r2SCAN gives the (001) Fe₄ScP₂ surface (#136) (8.8 Å thick film) (remark: doubtful) a work function of 4.2 eV.
MS0 predicts that a 2D sheet of ZrHfS₂Te₂ (#10) (N = 3 layers) (remark: doubtful) has a work function of 5.1 eV.